Task: estimate the r2SCAN result for Pb2CaS3 (P-3m1, #164).
Answer: heat of formation -1.3 eV per atom

Task: estimate the r2SCAN result for Zn2GaAl3O8 (R-3m) (-1.2% biaxial strain in the (0001) plane) (remark: without LO-TO splitting).
Answer: ω_max(Γ) 776 1/cm

Task: estimate the BEEF-vdW result for stannite copper cadmium tin sulfide (I-42m, #121) (+2.4% uniaxial strain along [001]) (remark: without LO-TO splitting).
Answer: ω_max(Γ) 315 1/cm

Q: What does PET-OMat-S (machine-learned potential) give for TiTa2Mo (Fm-3m, #225)?
A: The polycrystalline P-wave velocity is 4.309 km/s, the polycrystalline transverse sound velocity is 1.770 km/s and the Debye temperature ΘD from the average sound velocity is 231.1 K.

Q: What does PET-OMat-S (machine-learned potential) give for CdZn4Se3Te2 (Imm2)?
A: The atomic volume is 27 Å3/atom.

Q: What does PBEsol+DMFT give for Mn2GeSe4 (I-42m, #121)?
A: The largest long-lived d-shell local moment in the paramagnetic state is 4.698 μB and the maximum instantaneous local moment of a d shell is 4.731 μB.

Task: estimate the PET-MAD-S 1.6 (machine-learned potential) result for PbZn4Te2Se3 (Cm, #8).
Answer: lowest optical phonon frequency at Γ (imaginary shown as negative) 34.96 1/cm

Task: estimate the DD-RSH-CAM result for BaSr2S3 (Immm, #71).
Answer: calculated band gap Eg 3.4 eV

Task: estimate the PBEsol result for GaAlO3 (R3c, #161).
Answer: compression modulus 230 GPa

Q: What does PET-MAD-S 1.6 (machine-learned potential) give for MgPbSn2Te4 (P2/m, #10) (+3% biaxial strain in the (001) plane) (remark: without LO-TO splitting)?
A: The ω_max(Γ) is 158 1/cm.

Task: estimate the HSE06 result for Mg3Hf3NiPd5 (Cmm2, #35) (at 8 GPa).
Answer: calculated band gap Eg 0.0 eV

Q: What does HSE03+SOC give for LaPdP (P-6m2)?
A: The calculated band gap Eg is 0.0 eV.